Calculated properties

When a complex of a scandium atom occupying an aluminum lattice site and a zirconium atom occupying an aluminum lattice site in w-aluminium nitride (charge 0, spin 1/2, about C1 symmetry, nucleus: N with 3 Al at 1.86 to 1.89 Å and 1 Zr at 2.12 Å, 2.12 Å from the atom with the most spin) is calculated with r2SCAN on HSE06 geometries, the ¹⁴N quadrupole coupling constant e²qQ/h is -0.94 MHz and the atomic spin population (Voronoi partitioning) is 0.038 electrons.
When antisite boron on the nitrogen sublattice in hexagonal boron nitride (at the measured lattice, charge -1, spin 1/2, about C3v symmetry, nucleus: N with 3 B at 1.42 to 1.46 Å, 2.61 Å from the atom with the most spin, mean of 6 alike) is calculated with r2SCAN on HSE06 geometries, the ¹⁴N quadrupole coupling constant e²qQ/h is -0.76 MHz and the atomic spin population (Voronoi partitioning) is 0.013 electrons.
When a complex of a manganese atom occupying a gallium lattice site and a gallium-site vacancy in hexagonal gallium mononitride (charge -3, spin 2, about Cs symmetry, nucleus: N with 1 Mn at 1.83 Å and 2 Ga at 1.87 Å, 1.83 Å from the atom with the most spin) is calculated with r2SCAN on HSE06 geometries (remark: may be spin-contaminated), the ¹⁴N quadrupole coupling constant e²qQ/h is -1.71 MHz and the atomic spin population (Voronoi partitioning) is -0.158 electrons.
When Os on Si's site in β-Si3N4 [P63/m] (charge +1, spin 1/2, about Cs symmetry, nucleus: N with 2 Si at 1.73 to 1.75 Å and 1 Os at 1.88 Å, 1.88 Å from the atom with the most spin, mean of 2 alike) is calculated with PBEsol on HSE06 geometries (remark: the sign means little, as η is near 1), the ¹⁴N quadrupole coupling constant e²qQ/h is -1.34 MHz.